Simulation summary

At the HSE06 hybrid DFT level, Cl on C's site next to interstitial F in 4H-SiC in P63mc (4H polytype, charge +1, spin 1/2, on the hexagonal site of C, about C1 symmetry, nucleus: C with 4 Si at 1.86 to 1.90 Å, 4.38 Å from the atom with the most spin) shows a principal ¹³C hyperfine value (smallest in size) of 29.0 MHz, a principal ¹³C hyperfine value (middle in size) of 29.3 MHz, a principal ¹³C hyperfine value (largest in size) of 32.1 MHz and a core-polarization part of the isotropic ¹³C hyperfine coupling of -0.05 MHz.
According to HSE06 hybrid DFT, Li on a lattice site in diamond (C) (charge +1, spin 1, about C3v symmetry, nucleus: C with 4 C at 1.54 to 1.57 Å, 4.45 Å from the atom with the most spin, mean of 3 alike) (remark: may be spin-contaminated) has a principal ¹³C hyperfine value (smallest in size) of -6.18 MHz, a principal ¹³C hyperfine value (middle in size) of -6.25 MHz, a principal ¹³C hyperfine value (largest in size) of -11.3 MHz and a core-polarization part of the isotropic ¹³C hyperfine coupling of 1.80 MHz.
According to HSE06 hybrid DFT, a complex of S substituting for O and C substituting for Si in low quartz (SiO$_{2}$) (charge -1, spin 1/2, about C1 symmetry, nucleus: C with 3 O at 1.33 to 1.36 Å, part of the defect and with the most spin) (remark: a lower, rearranged state exists) has a principal ¹³C hyperfine value (smallest in size) of 387 MHz, a principal ¹³C hyperfine value (middle in size) of 388 MHz, a principal ¹³C hyperfine value (largest in size) of 596 MHz and a core-polarization part of the isotropic ¹³C hyperfine coupling of -70.4 MHz.
At the HSE06 hybrid DFT level, a complex of C substituting for N and C substituting for N in c-BN (charge -1, spin 1/2, about C2v symmetry, nucleus: C with 4 B at 1.56 to 1.62 Å, part of the defect and with the most spin, mean of 2 alike) shows a principal ¹³C hyperfine value (smallest in size) of 0.96 MHz, a principal ¹³C hyperfine value (middle in size) of 1.02 MHz, a principal ¹³C hyperfine value (largest in size) of 93.9 MHz and a core-polarization part of the isotropic ¹³C hyperfine coupling of -33.7 MHz.